Computed values

At the HSE06 on r²SCAN geometries level, an O atom (bonded to 4 In; 3.69 Å from the defect) at an O vacancy (charge +2; the missing O was bonded to 3 In; nearest metals In at 1.7 Å, In at 2.3 Å, In at 2.4 Å, In at 3.1 Å and In at 3.3 Å) in amorphous In-Ga-Zn oxide (In:Ga:Zn = 10:1:1) (remark: such values missed their lab check; a learned potential made the glass; includes a lasting rearrangement of the glass; the sign means little, as η is near 1) shows a ¹⁷O quadrupole coupling C_Q (eQV_zz/h) of 2.22 MHz.
According to HSE06 on r²SCAN geometries, an O atom (bonded to 2 In and 1 Ga at 1.91 to 2.12 Å) in amorphous In-Ga oxide (In:Ga = 1:1) (defect-free, quenched sample 2) (remark: such values missed their lab check; a learned potential made the glass) has a ¹⁷O quadrupole coupling C_Q (eQV_zz/h) of 6.22 MHz.
According to HSE06 on r²SCAN geometries, an O atom (bonded to 1 In and 2 Ga; to 2 In and 2 Ga without the defect; 3.32 Å from the defect) at an O vacancy (charge +2; the missing O was bonded to 2 In, 1 Ga and 1 Zn; nearest metals Zn at 1.9 Å, Ga at 2.0 Å, In at 2.4 Å, In at 2.6 Å and Ga at 3.3 Å) in amorphous In-Ga-Zn-O (In:Ga:Zn = 2:1:2) (remark: such values missed their lab check; a learned potential made the glass) has a ¹⁷O quadrupole coupling C_Q (eQV_zz/h) of 4.73 MHz.
According to r2SCAN, an O atom (bonded to 3 In; 3.80 Å from the defect) at interstitial H (charge -1; as a hydroxyl; nearest metals Zn at 2.4 Å, Ga at 2.6 Å, In at 2.6 Å, In at 2.7 Å and Ga at 2.9 Å) in low-density a-InGaZnO$_4$ (ρ = 5.24 g/cm³) (remark: such values missed their lab check; a learned potential made the glass; metals trap two of the electrons, and in HSE06 such forms are almost never as stable as charge +1) has a ¹⁷O quadrupole coupling C_Q (eQV_zz/h) of -2.91 MHz and a quadrupolar asymmetry parameter η$_Q$ of 0.65.
At the r2SCAN level, an O atom (bonded to 3 In and 1 Zn at 2.07 to 2.20 Å) in amorphous In-Ga-Zn-O (In:Ga:Zn = 4:1:1) (defect-free, quenched sample 4) (remark: such values missed their lab check; a learned potential made the glass) shows a ¹⁷O quadrupole coupling C_Q (eQV_zz/h) of -2.72 MHz and a quadrupolar asymmetry parameter η$_Q$ of 0.80.
At the r2SCAN level, an O atom (bonded to 4 In; 3.26 Å from the defect) (the higher in coupling of 2 such) at interstitial H (charge +1; as a hydroxyl; nearest metals In at 2.4 Å, In at 2.6 Å, In at 2.7 Å, In at 2.7 Å and Ga at 2.9 Å) in amorphous ternary oxide containing indium and gallium in a mole ratio of 2 to 1 (remark: such values missed their lab check; a learned potential made the glass) shows a ¹⁷O quadrupole coupling C_Q (eQV_zz/h) of -1.94 MHz and a quadrupolar asymmetry parameter η$_Q$ of 0.82.
At the LAK on r²SCAN geometries level, an O atom (bonded to 1 In, 2 Ga and 1 Zn at 1.90 to 2.13 Å) in amorphous In-Ga-Zn oxide (In:Ga:Zn = 2:2:1) (defect-free, quenched sample 8) (remark: such values missed their lab check; a learned potential made the glass) shows a ¹⁷O quadrupole coupling C_Q (eQV_zz/h) of 2.09 MHz.
At the r2SCAN level, an O atom (bonded to 2 In, 1 Ga and 1 Zn; 3.38 Å from the defect) at an O vacancy holding one H (charge +1; as H on metal; the missing O was bonded to 3 In; nearest metals In at 2.1 Å, In at 2.2 Å, In at 2.4 Å, In at 3.1 Å and In at 3.2 Å) in amorphous In-Ga-Zn-O (In:Ga:Zn = 4:2:3) (remark: such values missed their lab check; a learned potential made the glass; the sign means little, as η is near 1) shows a ¹⁷O quadrupole coupling C_Q (eQV_zz/h) of -2.16 MHz and a quadrupolar asymmetry parameter η$_Q$ of 0.99.
According to r2SCAN, an O atom (bonded to 1 In and 3 Zn; 3.78 Å from the defect) at an O vacancy (charge 0; the missing O was bonded to 2 In and 1 Zn; nearest metals In at 1.7 Å, Zn at 1.8 Å, In at 1.9 Å, In at 3.3 Å and Zn at 3.3 Å) in amorphous In-Ga-Zn oxide (In:Ga:Zn = 3:1:1) (remark: such values missed their lab check; a learned potential made the glass; it may ionize in a larger cell; includes a lasting rearrangement of the glass; the sign means little, as η is near 1) has a ¹⁷O quadrupole coupling C_Q (eQV_zz/h) of 2.49 MHz and a quadrupolar asymmetry parameter η$_Q$ of 0.97.
According to HSE06 on r²SCAN geometries, an O atom (bonded to 1 In, 1 Ga and 1 Zn; 3.74 Å from the defect) at interstitial H (charge +1; as a hydroxyl; nearest metals In at 2.6 Å, In at 2.7 Å, In at 2.7 Å, Zn at 2.8 Å and Ga at 3.2 Å) in amorphous In-Ga-Zn-O (In:Ga:Zn = 2:1:1) (remark: such values missed their lab check; a learned potential made the glass) has a ¹⁷O quadrupole coupling C_Q (eQV_zz/h) of 5.33 MHz.
At the r2SCAN level, an O atom (bonded to 1 In and 3 Zn; 3.05 Å from the defect) at interstitial H (charge +1; as a hydroxyl; nearest metals Zn at 2.4 Å, Zn at 2.6 Å, In at 2.7 Å, In at 2.9 Å and Zn at 3.0 Å) in amorphous In-Ga-Zn-O (In:Ga:Zn = 5:1:6) (remark: such values missed their lab check; a learned potential made the glass; the sign means little, as η is near 1) shows a ¹⁷O quadrupole coupling C_Q (eQV_zz/h) of -1.48 MHz and a quadrupolar asymmetry parameter η$_Q$ of 0.94.
According to r2SCAN, an O atom (bonded to 2 Ga and 2 Zn at 1.86 to 2.33 Å) in amorphous ternary oxide containing gallium and zinc in a mole ratio of 2 to 1 (defect-free, quenched sample 1) (remark: such values missed their lab check; a learned potential made the glass) has a ¹⁷O quadrupole coupling C_Q (eQV_zz/h) of -3.94 MHz and a quadrupolar asymmetry parameter η$_Q$ of 0.16.